Simulation summary

crystal  symmetry  system  theory  remark  result
w-AlN  -  (Zn_Al–Va_Al) defect complex, charge 0, spin 1, about Cs symmetry, nucleus: Al with 4 N at 1.84 to 1.89 Å, 1.89 Å from the atom with the most spin, mean of 2 alike  HSE06  the ground state is unsure; may be spin-contaminated  quadrupole coupling constant CQ(²⁷Al) 4.61 MHz; nuclear quadrupole coupling asymmetry η 0.89; spin density integrated over the atom's Voronoi cell 0.001 electrons; net s-electron spin within the atom's projector augmented-wave sphere -0.003 electrons; p-orbital spin population in the atom's PAW sphere -0.005 electrons; integrated d spin density inside the atomic PAW sphere 0.004 electrons
θ-Al2O3  C2/m  Hf on Al's site next to Hf on Al's site, charge +1, spin 1/2, on the Al site with 6 O at a mean 1.93 Å and the Al site with 6 O at a mean 1.93 Å, about Cs symmetry, nucleus: Al with 6 O at 1.83 to 2.05 Å, 3.15 Å from the atom with the most spin  HSE06  -  quadrupole coupling constant CQ(²⁷Al) 5.25 MHz; nuclear quadrupole coupling asymmetry η 0.15; spin density integrated over the atom's Voronoi cell 0.002 electrons; net s-electron spin within the atom's projector augmented-wave sphere 0.001 electrons